Simulation summary

Compound & Symmetry & Case & Theory & BEEF-vdW-computed energy of adsorption for CO [eV] \\
\hline
Hf3BN2(010) slab & Immm & - & BEEF-vdW, on RPBE's structures & -1.42 \\
Ti3P4 & R-3m & (0001) surface, slab: large & BEEF-vdW, on RPBE's structures & -0.23 \\